transition-state theory on HSE06-D3(BJ)//r2SCAN+rVV10 with a ωB97M-V cluster correction predicts that the reaction Mg-O-H* + Zr(NMe2)4 → Mg-O-Zr(NMe2)3* + HNMe2 (next cycle's ligand exchange; following O-H* + MgCp2 → O-Mg(C5H5)* + CpH and then O-Mg(C5H5)* + H2O → O-Mg(OH)* + CpH; the grafted Mg is bonded to two O and one OH of the surface) on α-cristobalite SiO2(101) with 4.9 single silanols per nm² (1.63 nm² cell) (remark: r2SCAN+rVV10 missed its lab check on barriers; a barrierless path may exist; a lower path may exist; the products lie above the transition state; the starting surface has a lower form) has a base-10 logarithm of the forward reaction rate constant (s⁻¹) from the adsorbed complex at 100 °C of 7.8, a base-10 logarithm of the forward reaction rate constant (s⁻¹) from the adsorbed complex at 200 °C of 8.8, a base-10 logarithm of the forward reaction rate constant (s⁻¹) from the adsorbed complex at 300 °C of 9.5 and a base-10 logarithm of the forward reaction rate constant (s⁻¹) from the adsorbed complex at 400 °C of 9.9.